SnGe3 (P-4m2); PBEsol; bulk modulus 58 GPa
Ti4PdPt3Sn4 (P-43m), +6.75% shear strain between [110] and [001]; SCAN; calculated band gap 0.7 eV
ZrSi3Ge4 (Pmm2); PET-OMAD-S (machine-learned potential); lowest optical phonon at the zone centre (negative if imaginary) -40.99 cm⁻¹
Zr4TaC5 (I4/mmm), -1.6% uniaxial strain along [100]; PBEsol; calculated band gap 0.0 eV